First-principles data

SnAl2MgBa (Imm2)
functional: DFT (r2SCAN)
absorption cross section per unit volume of a small sphere in water from 400 to 700 nm: 12 μm²/μm³
absorption cross section per unit volume of a small sphere in water from 700 to 1350 nm: 5.1 μm²/μm³

BaPt6Si4 (P1)
functional: DFT (r2SCAN)
5p-projected electron count per Ba site in the occupied bands: 6.0
centroid of the occupied Ba 5p PDOS (EF = 0): -13.18 eV
5d-projected electron count per Pt site in the occupied bands: 9.0
centroid of the occupied Pt 5d PDOS (EF = 0): -3.82 eV
3p-projected electron count per Si site in the occupied bands: 2.8
centroid of the occupied Si 3p PDOS (EF = 0): -4.21 eV

RuLaPO (P4/nmm)
functional: DFT (r2SCAN)
electronic DOS at the Fermi energy: 0.30 per eV per atom

ZrAg2BaS4 (I222)
functional: r2SCAN+rVV10
elastic constant C11: 82.4 GPa
elastic constant C12: 37.5 GPa
elastic constant C13: 30.9 GPa
elastic constant C22: 57.6 GPa
elastic constant C23: 25.5 GPa
elastic constant C33: 61.7 GPa

C9H9BrN2O4 (P-1)
functional: r2SCAN+rVV10
elastic constant C24: -3.2 GPa
elastic constant C25: 3.1 GPa
elastic constant C26: -2.3 GPa
elastic constant C34: -6.9 GPa
elastic constant C35: -1.9 GPa
elastic constant C36: -1.2 GPa

Rh2ZnSn (P4/mmm)
functional: DFT (r2SCAN)
mean Bader basin volume V_Bader of Rh: 17.0 Å3
mean Bader basin volume V_Bader of Zn: 11.1 Å3
mean Bader basin volume V_Bader of Sn: 14.8 Å3

Na2ReBr6 (R-3)
functional: r2SCAN+rVV10 shifted to the HSE06 gap
RI (long-wavelength limit): 1.99
ε_inf: 3.97
n(589 nm): 2.09
optical birefringence (λ → ∞): 0.010
birefringence at 589 nm: 0.022
νd: 11

RuNb4Ti4 (Fmmm)
functional: DFT (r2SCAN)
E_form: -0.1 eV per atom

Np2CuLiO2Se2 (P-4m2), 237Np Mössbauer parameters
functional: DFT (r2SCAN)
Np isomer shift relative to NpAl2: 24 mm/s

Al4ZnCu8 (Pmm2)
functional: DFT (r2SCAN)
3d-projected electron count per Cu site in the occupied bands: 9.8
centroid of the occupied Cu 3d PDOS (EF = 0): -3.71 eV
3d-projected electron count per Zn site in the occupied bands: 10
centroid of the occupied Zn 3d PDOS (EF = 0): -7.67 eV
3p-projected electron count per Al site in the occupied bands: 2.7
centroid of the occupied Al 3p PDOS (EF = 0): -4.28 eV

Ag2Ba5N (Fmmm)
functional: r2SCAN+rVV10
shortest Ba–N bond length: 2.70 angstrom
shortest Ag–Ag distance: 3.09 angstrom

Na2W2O7 (Cmc21)
functional: r2SCAN shifted to the HSE06 gap
energy at which direct absorption first reaches 1 per micrometre: 4.39 eV
calculated absorption onset energy minus bandgap: 0.80 eV
energy at which direct absorption first reaches 10 per micrometre: 4.61 eV
α_dir(589 nm): 0.00 per μm
theoretical maximum power conversion efficiency of a 0.5 μm thick solar cell from direct absorption: 0.0 %

Cs3GaS3 (C2/m)
functional: r2SCAN+rVV10 shifted to the HSE06 gap
RI (long-wavelength limit): 1.96
ε_inf: 3.82
n(589 nm): 2.02
optical birefringence (λ → ∞): 0.074
birefringence at 589 nm: 0.088
νd: 20

CdTlSF (R-3m)
functional: r2SCAN+rVV10
shortest Tl–F bond length: 2.44 angstrom
shortest Cd–S bond length: 2.51 angstrom

WYO4 (Cmmm)
functional: r2SCAN+U shifted to the HSE06 gap
calculated absorption onset energy minus bandgap: 1.67 eV
energy at which direct absorption first reaches 10 per micrometre: 3.88 eV
α_dir(589 nm): 0.00 per μm
theoretical maximum power conversion efficiency of a 0.5 μm thick solar cell from direct absorption: 2.8 %

V3Cr2TlS8 (Cm)
functional: r2SCAN shifted to the HSE06 gap
RI (long-wavelength limit): 3.15
ε_inf: 9.91
n(589 nm): 3.59
optical birefringence (λ → ∞): 0.253
birefringence at 589 nm: 1.260
energy at which direct absorption first reaches 1 per micrometre: 1.80 eV

MnZn3O4 (Pmn21)
functional: r2SCAN+U
NV (300 K): 4.5e+19 cm^-3
valence-band separation Ev1 − Ev2 within the VBM spin channel: 0.00 eV
energy distance to the opposite-spin VBM: 1.16 eV

La10Sb3Se7 (C2/m)
functional: r2SCAN+rVV10
centroid of the occupied Sb 5p PDOS (EF = 0): -2.58 eV
4p-projected electron count per Se site in the occupied bands: 4.5
centroid of the occupied Se 4p PDOS (EF = 0): -4.34 eV

ullmannite-type IrSbS
functional: r2SCAN + spin-orbit coupling
valence-band spin splitting: 240 meV
energy separation of the spin-split conduction bands: 71 meV

Zr5AlSb3 (P63/mcm)
functional: DFT (r2SCAN)
V/N: 21 Å³/atom

AmBO3 (Pnma)
functional: DFT (r2SCAN)
Am-site μ_spin magnitude (incl. SOC): 5.35 Bohr magnetons

Au6Cu2Mg (C2/m)
functional: DFT (r2SCAN)
electronic DOS at the Fermi energy: 0.26 per eV per atom

tin ditelluride (SnTe2) (P63mc)
functional: r2SCAN+rVV10
N(EF) including spin-orbit coupling: 0.32 per eV per atom

Tl2PoCl6 (P21/c)
functional: r2SCAN+rVV10
mean Bader basin volume V_Bader of Tl: 31.2 Å3
mean Bader basin volume V_Bader of Po: 18.1 Å3
mean Bader basin volume V_Bader of Cl: 30.1 Å3

CoNa6Cl8 (R-3m)
functional: hybrid DFT (HSE06)
calculated minimum direct band gap: 4.62 eV

V2TiB (Cmcm)
functional: DFT (r2SCAN)
(ρλ)_max (worst transport axis): 19.8 ×10⁻¹⁶ Ω m²

InGa2Sn3 (Pn-3m)
functional: DFT (r2SCAN)
unscreened Drude plasma energy: 7.34 eV
lowest-energy plasmon: 12.74 eV
plasmonic FOM (−Re ε/Im ε) at 633 nm: 1.2
opaque-surface solar absorptance α_sol: 19 %
fraction of daylight transmitted by a 10-nm-thick film: 18 %
⟨ε2^inter⟩ (800–2500 nm): 52

SnInAgSe4 (Imma)
functional: r2SCAN+rVV10
mean Bader charge on silver atoms: 0.35 e
mean Bader charge on indium atoms: 1.25 e
mean Bader charge on tin atoms: 1.37 e
mean Bader charge on selenium atoms: -0.74 e

NpGaInCl6 (P42nm)
functional: r2SCAN+U
mean Bader basin volume V_Bader of In: 31.4 Å3
mean Bader basin volume V_Bader of Ga: 25.2 Å3
mean Bader basin volume V_Bader of Np: 18.6 Å3
mean Bader basin volume V_Bader of Cl: 35.3 Å3

Y3Se (R-3m)
functional: r2SCAN+rVV10
largest magnetic moment from the spin density integrated over an atomic sphere: 0.56 Bohr magnetons

Ac2O2(SO4) (C2/c)
functional: r2SCAN shifted to the HSE06 gap
energy at which direct absorption first reaches 1 per micrometre: 6.59 eV
calculated absorption onset energy minus bandgap: 0.33 eV
energy at which direct absorption first reaches 10 per micrometre: 7.50 eV
α_dir(589 nm): 0.00 per μm
theoretical maximum power conversion efficiency of a 0.5 μm thick solar cell from direct absorption: 0.0 %

C8H14N2O7S2 (P2/c)
functional: r2SCAN+rVV10
S NQCC (absolute value): 38.7 MHz
highest nuclear quadrupole resonance frequency of sulfur: 21.3 MHz